Computed values

* Rh4AlZn3 [Im-3m]: WC (remark: doubtful: it includes the strain energy of another functional's geometry) ΔH_mix relative to RhZn (Pm-3m) and RhAl (Pm-3m) -26.86 meV per atom
* Rh2AlZn [P4/mmm]: WC (remark: doubtful: it includes the strain energy of another functional's geometry) ΔH_mix relative to RhZn (Pm-3m) and RhAl (Pm-3m) -47.62 meV per atom